substitutional Zr on the Co site at the CoSi2(001)/Si(001) interface with a half-filled Co layer, 1.69·10¹⁴ at./cm² | HSE06 (remark: another sort of site lies lower; a lone dopant may differ; an idealized interface; the same calculation in r2SCAN failed its lab check) | n-type SBH 0.24 eV | barrier height for hole injection from the contact 0.92 eV
CuInSe2 (110)/InP (110) heterojunction | HSE06 | valence band offset (film relative to the substrate) 0.26 eV
Fd-3m LaNi2(110) on R-3 Zn2SiO4(11-20) | r2SCAN+rVV10 | shortest nearest-neighbour distance across the interface 1.90 Å | interface dipole -2.48 eV
La3Sn7/Ge (111) Schottky contact | r2SCAN | interfacial energy 0.04 J/m2
TaCr2 on AlGaN2(0001) | r2SCAN | interfacial energy 1.17 J/m2
TiSi/Si (111) Schottky contact, with S segregated at the interface | r2SCAN | interfacial energy 1.01 J/m2
substitutional Sn on the Ge/Si site at the PtSi(110)/Si0.5Ge0.5(111) interface, 1.25·10¹⁴ at./cm² | r2SCAN (remark: the Fermi level reaches a band edge; an idealized interface; this method failed its lab check) | change in electron barrier height upon doping 0.00 eV
CaF2 (111)/WSe2 (0001) heterojunction | r2SCAN+rVV10 with HSE06 band edges | valence band offset (film relative to the substrate) -4.45 eV | conduction band offset (film relative to the substrate) 3.62 eV